First-principles data

With PBEsol, we obtain for a (11-20)-oriented slab of YbHg<sub>2</sub> (approximately 10 Å thick, with Au on the outermost Hg sites) (remark: doubtful) a density of states within about 0.2 eV of the Fermi energy of 1.534 states/eV per atom.
With r2SCAN, we obtain for Mo on the vanadium site in tetragonal Sc<sub>2</sub>VRh<sub>5</sub>B<sub>2</sub> in P4/mbm, tetragonal (on 1 of 4 sublattice sites) a lattice parameter a of 9.311 angstrom, a lattice parameter c of 3.077 angstrom, an average distance from the impurity site to the 8 nearest atoms of 2.638 angstrom and a relative change in volume per atom of 0.650 %.
With PET-OMat-S (machine-learned potential), we obtain for Ag on the Sr site in tetragonal perovskite SrHfO<sub>3</sub> (on 1 of 6 sublattice sites) a substitution energy E<sub>sub</sub> of 6.99 eV.
With LDA, we obtain for a neutral Ga vacancy in monoclinic Y<sub>2</sub>GaSnGe in P2<sub>1</sub>/m, monoclinic (simulation box of 30 atoms) a density of states within about 0.4 eV of the Fermi energy of 0.545 states/eV per atom.
With LDA, we obtain for Ge on the Ga site in orthorhombic ScIrGa in Pnma, orthorhombic (on 1 of 8 sublattice sites) (remark: doubtful: it includes the strain energy of another functional's geometry) a substitution energy E<sub>sub</sub> of -0.16 eV.
With vdW-DF2, we obtain for tetragonal Mg<sub>2</sub>Au<sub>2</sub>Ag in P4/mbm, tetragonal (remark: doubtful) a density of states within about 0.4 eV of the Fermi energy of 0.328 states/eV per atom.
Calculations on Au on the Ag site in tetragonal FePd<sub>9</sub>Ag<sub>2</sub> in P4/mmm, tetragonal (on 1 of 4 sublattice sites) with r2SCAN yield a density of states within about 0.4 eV of the Fermi energy of 0.818 states/eV per atom, a spin polarization ratio near the Fermi energy of -27.20 %, a total spin moment per cell of 11.53 μB and a highest spin magnetic moment among all atomic sites of 3.613 μB.
With r2SCAN, we obtain for P on the S site in tetragonal CuIn<sub>2</sub>AsS<sub>2</sub> in I-4m2, tetragonal (on 1 of 10 sublattice sites) a lattice parameter a of 4.103 angstrom, a lattice parameter c of 16.80 angstrom, an average distance from the impurity site to the 4 nearest atoms of 2.380 angstrom and a relative change in volume per atom of 0.038 %.